DFT results

orthorhombic samarium aluminate | r2SCAN | r2SCAN Boltzmann-transport lattice thermal conductivity κ$_{l}$ along the best-conducting direction at 300 K: 9.93 W m⁻¹ K⁻¹
monoclinic KVO$_{2}$(SeO$_{4}$)·H$_{2}$O (space group P2$_{1}$/c) | r2SCAN | r2SCAN Boltzmann-transport lattice thermal conductivity κ$_{l}$ along the best-conducting direction at 300 K: 1.77 W m⁻¹ K⁻¹
Ruddlesden–Popper Sr3Ti2O7 (space group I4/mmm) | r2SCAN | r2SCAN Boltzmann-transport lattice thermal conductivity κ$_{l}$ along the best-conducting direction at 300 K: 5.73 W m⁻¹ K⁻¹
alpha-Sm2S3 (space group Pnma) | r2SCAN | r2SCAN Boltzmann-transport lattice thermal conductivity κ$_{l}$ along the best-conducting direction at 300 K: 4.03 W m⁻¹ K⁻¹
monoclinic SnCdCu$_{2}$SeS$_{3}$ (space group Cm) | r2SCAN | r2SCAN Boltzmann-transport lattice thermal conductivity κ$_{l}$ along the best-conducting direction at 300 K: 5.85 W m⁻¹ K⁻¹
cotunnite-type titanium dioxide (space group Pnma) | r2SCAN | r2SCAN Boltzmann-transport lattice thermal conductivity κ$_{l}$ along the best-conducting direction at 300 K: 6.70 W m⁻¹ K⁻¹
monoclinic Mg$_{6}$SeS$_{5}$ (space group C2/m) | r2SCAN | r2SCAN Boltzmann-transport lattice thermal conductivity κ$_{l}$ along the best-conducting direction at 300 K: 6.69 W m⁻¹ K⁻¹
chalcopyrite cadmium silicon arsenide | r²SCAN+rVV10 | r2SCAN Boltzmann-transport lattice thermal conductivity κ$_{l}$ along the best-conducting direction at 300 K: 7.70 W m⁻¹ K⁻¹